## H-Si(100)(2×1) with one Si-H bond on each dimer atom, one impact of a neutral 25 eV Ar atom, incident along the normal, on a line that passes 0.35 Å from H 1.4 Å above the top and 0.28 Å from Si at the top, slab at 0 K, at the moment of the greatest force on the projectile
r2SCAN meta-GGA results
remark: not checked against measurements; one trajectory, not a mean
potential energy referenced to the undisturbed surface and a distant projectile: 10.71 eV